Formula & Space group & System & Method & Energy of substitution [eV] \\
\hline
stannite Cu2CdSnSe4 & I-42m & V substituting for Sn, 1 in 4 & MACE-MPA-0 (machine-learned potential) & -0.2 \\
alpha-gold monoselenide & C2/m, no. 12 & S$_{Se}$ center (site 1 of 2), substituted fraction x = 1/12 & rVV10 & -0.1 \\